Compound, Symmetry, Case, Functional, Result
orthorhombic SrTa3O4, Amm2, -, r2SCAN, V/N 14 Å³ per atom
triclinic In9B, P-1, -, r2SCAN, mass density 6.96 g cm⁻³; cohesive energy 2.74 eV atom⁻¹; electronic DOS g(EF) 0.40 per eV per atom
AgIn4As3, P-3m1, start: HSE06, G₀W₀@HSE06 with spin-orbit coupling, energy margin of the topological classification (G0W0) 0.26 eV; signed inversion gap at the G0W0 level (negative when bands are inverted) -0.41 eV; persistent inversion energy in the single-shot GW approximation -0.26 eV
monoclinic CBi, P2_1/c, -, r2SCAN+rVV10, E_f 0.0 eV atom⁻¹